| Crystal | Case | Theory | Remark | Result |
|---|---|---|---|---|
| aq. reaction forming Mo(O)2(OH)(NH2) plus Mo(O)2(OH)(OOH) from H2O2 plus Mo(O)2(OH)(NHMo(O)2(OH)) | in pure water, 1 M undissociated molecules, continuum solvation only | ωB97M-V/C-PCM//B3LYP-D4 | checked against only a few measurements | reaction free energy at 25 °C -51.3 kJ mol⁻¹ |
| otherwise clean GaSb(110) | reaction Cl* + H* → HCl(g) (recombinative desorption) at two bonded surface atoms (Ga-Cl and Sb-H), 1.58 nm² cell | transition-state theory on ωB97M-V//r2SCAN+rVV10 | r2SCAN+rVV10 missed its lab check on barriers | log10 of the rate constant in s⁻¹ at 400 °C 1.7; log10 of the rate constant in s⁻¹ at 550 °C 3.8; log10 of the rate constant in s⁻¹ at 700 °C 5.3 |
| m-HfO2 | O vacancy complexed with S at the O position, on O bonded to 3 Hf at 2.08 Å on average and O bonded to 3 Hf at 2.08 Å on average, magnetization 1 μB per cell at charge +3 and 0 μB per cell at charge +2, not the lowest-energy form at charge +2 | DFT (r2SCAN) | it has rearranged away from the named sites; one charge is never the lowest (negative U); this method missed its lab check | triple donor level (2+/3+) above Ev 0.47 eV; triple donor level (2+/3+) below Ec 4.12 eV |
| CH3CH2OH(ads) → CH3CHOH(ads) + H(ads) on MeCp-covered Ru(0001) (1.9 MeCp/nm²) | 1.59 nm² surface supercell | harmonic transition-state theory on optB88-vdW//rev-vdW-DF2 | the same calculation in rev-vdW-DF2 missed its lab check on clean surfaces' barriers | log10 k_fwd (s⁻¹) at 200 °C 4.1; log10 k_fwd (s⁻¹) at 300 °C 5.6; log10 k_fwd (s⁻¹) at 400 °C 6.8; log10(k_rev/s⁻¹) at 300 °C, per site at unit coverages 4.7 |